Simulation summary

According to r²SCAN+rVV10, the etch step SF4(g) → F (on 3 Mo) + SF3 (near the surface, with no covalent bond to it) (SF4 breaking its S-F bond) on S-deficient monolayer MoS2 lacking one in 16 of the top-layer S atoms (1.40 nm² supercell) (remark: so low a frequency is only rough) has a TS imag. freq. (lower limit) of 111 cm^-1.
According to r²SCAN+rVV10, the etch step *InBr2 + HBr(g) → *InBr2-Br + H (on 1 Br), where Br is shared with In (HBr splitting its H-Br bond; once the site has reacted with 2 HBr) on bare bixbyite In2O3(111) (1.78 nm² cell) (remark: the reference surface relaxed to a lower form; the site starts with other ligands than the equation's; so low a frequency is only rough) has a TS imag. freq. (lower limit) of 22 cm^-1.
At the r²SCAN+rVV10 level, the etch step *NH + HCl(g) → Cl (on 1 Al) + *NH-H (HCl splitting its H-Cl bond) on AlN(10-10), with one F on each top Al and one H on each top N (0.93 nm² cell) (remark: so low a frequency is only rough) shows a TS imag. freq. (lower limit) of 171 cm^-1.
At the r²SCAN+rVV10 level, the etch step (*Si)GeF3 + *Ge-F → *Si + *Ge + GeF4(g) (GeF4 leaving, with a neighbour's F; once the site has reacted with 2 F2) on Si0.5Ge0.5(100)-(2×1), with one F on each dimer atom (at the Ge that starts bonded to F at 1.70, F at 1.76, F at 1.76, F at 2.27 and Si at 2.37 Å, whose 2.37 Å bond breaks, 1.22 nm² cell) (remark: one random arrangement of the alloy; the saddle covers only a later part of the step; so low a frequency is only rough) shows a TS imag. freq. (lower limit) of 72 cm^-1.
According to r²SCAN+rVV10, the etch step (*N)2(*NH)SiH + HF(g) + HF(g) → (*N)2(*NH)SiF + HF(g) + H2(g) (HF replacing H, with a second HF as the proton's relay) on Si-H/NH-terminated β-Si3N4(0001) at 6.0 and 6.0 nm⁻² respectively (1.50 nm² supercell) has a TS imag. freq. (lower limit) of 759 cm^-1.
According to r²SCAN+rVV10, the etch step (*O)Si(OH)3 + H2O(g) → *OH + Si(OH)4(g) (H2O breaking the last Si-O back bond, with a neighbouring group of the surface as the proton's relay; once the site has reacted with 2 H2O) on α-quartz SiO2(10-10) surface with 7.6 vicinal Si-OH groups per nm² (1.31 nm² supercell) has a TS imag. freq. (lower limit) of 258 cm^-1.
At the r²SCAN+rVV10 level, the etch step (*Si)(*SiH)2SiH + H2O(g) + H2O(g) → (*SiH)2SiH(OH) + *SiH + H2O(g) (H2O breaking the Si-Si back bond, with a second H2O as the proton's relay) on (110)-oriented silicon in which every top surface atom carries one H atom (1.25 nm² supercell) (remark: the saddle covers only a later part of the step) shows a TS imag. freq. (lower limit) of 210 cm^-1.